rock-salt MgS (Fm-3m), (001) surface, 15.5 Å film by PBEsol -> electron affinity 2.72 eV
AgP2BiSe6 (R-3, #148), ultrathin sheet, 2 monolayers by LDA -> electron affinity 4.38 eV